Computed values

- ScNi3 (R-3m): r2SCAN meta-GGA modulus of rigidity (G) 72 GPa, elastic modulus 188 GPa
- HfPd2Hg (P4/nmm): r²SCAN+rVV10 E_f -0.62 eV per atom
- Ti3TaN4 (Pm-3m): r2SCAN meta-GGA E_f -1.74 eV per atom
- AgAl5S8 (F-43m): r2SCAN meta-GGA net spin moment 0.00 μB per atom
- Ta7Nb2Au4C6 (P2/m), (001) surface: r2SCAN meta-GGA (remark: on the first side of (001), next to Au) kinetic barrier to dissociation of surface-bound H2O with the r2SCAN meta-GGA 1.45 eV, DFT-r2SCAN reaction barrier for H2O dissociation starting from the free molecule and clean surface 1.15 eV, r2SCAN dissociative adsorption energy of H2O (adjacent fragments) 0.31 eV, r2SCAN saddle-point energy for H2O dissociation 1.15 eV
- ZrWMo (Imma), (103) slab: DFT (PBEsol) electron work function 4.04 eV
- ordered Mg0.8Cd0.2O (I4/m): HSE06 with spin-orbit coupling where it matters, at 300 K electron density-of-states effective mass (HSE06) 0.33 m0
- Cu2GeTe3 (Imm2), (011) surface: r2SCAN meta-GGA γ_surf 0.40 J/m^2
- Lu2SiO4(SO4) (I-4m2): r2SCAN meta-GGA bulk modulus K 152 GPa
- Zn3V2O8 (Cmce): r2SCAN meta-GGA mass density 4.91 g/cc, decomposition energy ΔE_d (compound minus competing phases) 0 meV atom⁻¹, cohesion energy 4.96 eV per atom [experiment: density = 5000 kg/m³]
- Sr2Ca3V3O13 (P-1): HSE06 hybrid DFT computed direct gap E_g^dir 3.96 eV, computed band gap with SOC 3.96 eV
- Li2BiTaO6 (Pc): r²SCAN+rVV10 E_f -2.18 eV per atom